RbLaGeO4 (space group #62) was studied in r2SCAN+rVV10, where its theoretical density equals 4.89 g/cm³, its energy relative to competing phases equals 17 meV per atom and its cohesive energy (E_coh) equals 5.54 eV per atom.

Within RPBE, the (100) surface of Be2Al3As3Te2 (space group Imm2) is found to have a DFT-RPBE adsorption energy E_ads of N of 0.46 eV.

CdZn2S3 (space group Cc) was studied in r2SCAN+rVV10, where its net spin moment equals 0.00 Bohr magnetons per atom.

the LiC32O4N2H33 (011) surface (space group #1) was studied in r2SCAN+D4, where its surface energy σ equals 0.14 J/m².

Within r2SCAN+rVV10, the In4SnS8 (02-21) surface (space group #160) is found to have a surface energy σ of 0.46 J/m².

Within r2SCAN meta-GGA, PbCdTeO6 (space group #163) is found to have a theoretical density of 7.84 g/cm³, an energy relative to competing phases of 82 meV per atom and a cohesive energy (E_coh) of 3.63 eV per atom.

The (111) surface of CdSc2Se4 (space group Fd-3m) (slab: large) was studied in the study of adsorption in HSE06+D4 (starting from r2SCAN's structures), where its CO adsorption energy (HSE06+D4) equals -0.77 eV.

the Ho3Cu3AlSi2 (051) surface (space group #38) was studied in r2SCAN meta-GGA, where its surface energy σ equals 1.58 J/m².

BaSr3Ti2O8 (space group P4mm) was studied in HSE06 hybrid DFT, where its net spin moment equals 0.00 Bohr magnetons per atom.

Within r2SCAN+rVV10, Sc2SnS4 (space group #12) is found to have a theoretical density of 3.48 g/cm³, an energy relative to competing phases of 46 meV per atom and a cohesive energy (E_coh) of 5.14 eV per atom.

the LiNiSn (0001) surface (space group #194) (non-spin-polarized) was studied in r2SCAN meta-GGA, where its work function equals 3.42 eV.

Ti3AlSnB3 (space group #187) was studied in DFT (PBEsol), where its modulus of rigidity (G) equals 122 GPa and its Young's modulus E equals 288 GPa.